Computed values

Q: What does optB88-vdW//rev-vdW-DF2 give for the surface reaction HCOOH(ads) + Cl(ads) → HCOO(ads) + HCl(ads) on Mo(110) bearing 5.3 preadsorbed Cl per nm² (surface cell area 1.12 nm²) (remark: the same calculation in rev-vdW-DF2 missed its lab check on clean surfaces' barriers; an adsorbed state may be short-lived; the layer rearranges into a higher form than its reference, and a lower one may exist; only an estimate, as no saddle converged)?
A: The reverse activation energy relative to the separately adsorbed products is 0.38 eV.

Q: What does RPBE//rev-vdW-DF2 give for the formation of CH3CHOH* and H* from CH3CH2OH* on the Ru(0001) slab with EtCp preadsorbed at a surface density of 1.9 nm⁻² (surface cell area 1.59 nm²)?
A: The reverse activation energy relative to the separately adsorbed products is 1.44 eV and the transition-state energy relative to the gas-phase reactant is 1.77 eV.

Q: What does optB88-vdW//rev-vdW-DF2 give for the surface reaction SiH4(ads) + Cl(ads) → SiH3(ads) + HCl(ads) on Rh(111) bearing 4.0 preadsorbed Cl per nm² (surface cell area 1.01 nm²) (remark: the same calculation in rev-vdW-DF2 missed its lab check on clean surfaces' barriers; an adsorbed state may be short-lived; the saddle has no imaginary mode on a rigid slab; a lower path, on which other bonds change too, may exist; DFT didn't follow the whole path)?
A: The reverse activation energy relative to the separately adsorbed products is 0.71 eV.